Simulation summary

MgZr₂N₃ (space group Pnma), beryllium interstitial defect by r2SCAN → interstitial beryllium binding energy -3.22 eV, effective volume of one added beryllium atom 6.8 Å3, Be-induced change in net cell magnetic moment (one atom added) 0.00 Bohr magnetons
Ti2GeSi (space group P21/m), interstitial Be by r2SCAN → interstitial beryllium binding energy -1.83 eV, effective volume of one added beryllium atom 8.6 Å3, Be-induced change in net cell magnetic moment (one atom added) 0.00 Bohr magnetons
Mn₅GeSi₂ (space group Amm2), beryllium interstitial defect by r2SCAN → interstitial beryllium binding energy -0.70 eV, effective volume of one added beryllium atom 2.7 Å3, Be-induced change in net cell magnetic moment (one atom added) -2.01 Bohr magnetons